Formula & Symmetry & Theory & Result & experiment \\
\hline
Sr3Co2Te2O12 & P1, #1 & r2SCAN+rVV10 & calculated least direct gap 0.94 eV & - \\
double perovskite La2CoFeO6 & R-3, #148 & r²SCAN & calculated least direct gap 1.31 eV & - \\
Mg2PoTe & Pna21, #33 & HSE & calculated least direct gap 2.58 eV & - \\
Rb2NbOCl5 & I4mm, #107 & r2SCANh & calculated least direct gap 3.15 eV; density 3.04 g/cm³; energy above competing phases -3 meV/atom & - \\
RbTlBr2 & Amm2, #38 & r2SCAN+rVV10 & calculated least direct gap 3.13 eV & - \\
CaSiF6 (calcium fluosilicate) & R-3, #148 & HSE & calculated least direct gap 9.73 eV; density 2.50 g/cm³ & CaSiF6 (tetragonal): density 2.662 g/cm³ \\
KCuO2 (potassium cuprate(III)) & Cmcm, #63 & HSE & calculated least direct gap 3.36 eV & - \\
HgV2O6 (mercury(II) metavanadate) & C2/c, #15 & r2SCAN+rVV10 & calculated least direct gap 2.27 eV & - \\
Cs2BeMn2Te4 & Ibam & HSE & calculated least direct gap 2.88 eV & - \\
In2SnBr6 & R3, #146 & HSE & calculated least direct gap 3.22 eV & - \\
Li4SiO4 (tetralithium silicate) & P-421c, #114 & HSE & calculated least direct gap 7.12 eV & - \\
Yb3Lu4O9 & C2/m, #12 & HSE & calculated least direct gap 1.19 eV; density 10.26 g/cm³; energy above competing phases 48 meV/atom & - \\
KSrCl3 & R-3, #148 & r2SCAN+rVV10 & calculated least direct gap 5.95 eV & - \\
Cs5Rb2Ni2F11 & I4/mmm, #139 & r²SCAN & calculated least direct gap 3.19 eV & - \\
Ba5Zn2ON4 & I4/mmm, #139 & HSE & calculated least direct gap 1.33 eV & - \\
Cu2TiO3 & C2/m & HSE & calculated least direct gap 2.92 eV; density 4.69 g/cm³ & - \\